Calculated properties

Rh thermal ALD on Rh(100) with Rh(acac)(COD) as the precursor and N2H4 as the co-reactant, doses: 10 Pa for 2 s then 100 Pa for 10 s, with 5 s purges, acac: acetylacetonate, cod: 1,5-cyclooctadiene; a mean-field microkinetic model on r2SCAN+rVV10//rev-vdW-DF2 (worse than guessing on published processes) (remark: this model missed its lab check; the model has no sink for the precursor's carbon, so any that stays limits growth; no growth of Rh, with solid C favoured; that may be false, as this functional puts deposition too far uphill); net Rh growth per cycle (100 °C) 0.00 atoms/nm²; net Rh growth per cycle (200 °C) 0.00 atoms/nm²; net Rh growth per cycle (300 °C) 0.00 atoms/nm²